DFT results

Calculations on monoclinic NbCuO₃ (space group C2/m) (-2% biaxial strain in the (001) plane) with r2SCAN yield a ΔE vs. the undeformed cell of 3.703 meV/atom and a mean in-plane normal stress in the tension-positive convention of -2.269 GPa. With PBEsol, we obtain for tetragonal Be₂SrP₂ (space group I4/mmm) a lowest ω_opt(Γ) (< 0 if imaginary) of 112.2 cm⁻¹.